{"formula": "Al1 As2 Ti6", "sg": "P31m", "case": "neutral V(As) defect, 27 atoms per supercell, pure elements as reference", "xc": "HSE", "remark": "doubtful: it includes the strain energy of another functional's geometry", "defect formation energy [eV]": 5.1}
{"formula": "Fe1 Mn1 Si2 Y1", "sg": "I-4m2", "case": "(100) facet, d_slab = 3.8 Å", "xc": "GGA-PBEsol", "surface energy [J/m2]": 2.2}
{"formula": "Ba2 Se1 Te1", "sg": "R-3m", "case": "(11-20) facet, d_slab = 9.5 Å", "xc": "PBEsol+D3", "remark": "doubtful: it includes the strain energy of another functional's geometry", "surface energy [J/m2]": 0.7}
{"formula": "YPd2ZnGa2", "sg": "P-3m1", "case": "(10-10) surface, 11.0 Å film", "xc": "optPBE-vdW", "work function [eV]": 4.6}
{"formula": "Co1 Ir4 Ru4", "sg": "I4/mmm", "case": "(100) facet, d_slab = 8.0 Å", "xc": "vdW-DF-cx", "remark": "doubtful: it includes the strain energy of another functional's geometry", "surface energy [J/m2]": 3.9}
{"formula": "Cd4 S1 Te5 Zn2", "sg": "Cm", "case": "Se(Te) defect (site 1 of 5), substituted fraction x = 1/15", "xc": "HSE", "remark": "doubtful: it includes the strain energy of another functional's geometry", "substitution energy [eV]": -0.4}
{"formula": "magnesium silicide", "sg": "Fm-3m", "xc": "PET-OMat-S (machine-learned potential)", "energy of formation [eV/atom]": -0.1, "expt.": "formation enthalpy -63.59 kJ/mol, or -0.2197 eV/atom (cubic)"}
{"formula": "Bi1 La2 O2", "sg": "I4/mmm", "case": "Ta(Bi) defect, substituted fraction x = 1/5", "xc": "vdW-DF-cx", "density of states within about 0.4 eV of the Fermi level [states/eV per atom]": 0.380}
{"formula": "Bi2 Br2 Mg1 Mn1 S4", "sg": "C2/m", "xc": "GGA-PBEsol", "remark": "not the ground state", "volume [Å³/atom]": 23}
{"formula": "As2 Mn1 Ni1 Sr1", "sg": "I-4m2", "case": "(100) facet, d_slab = 4.0 Å", "xc": "DFT-LDA", "remark": "doubtful: it includes the strain energy of another functional's geometry", "surface energy [J/m2]": 1.2}
{"formula": "Mn1 S6 Y2 Zr1", "sg": "R3", "case": "neutral Zr(Y) defect (site 2 of 2), 30 atoms per supercell, pure elements as reference", "xc": "MACE-MPA-0 (machine-learned potential)", "defect formation energy [eV]": 1.4}
{"formula": "Mo2 Nb3 W2", "sg": "R-3m", "case": "(10-11) facet, d_slab = 3.8 Å", "xc": "GGA-PBEsol", "work function [eV]": 4.1}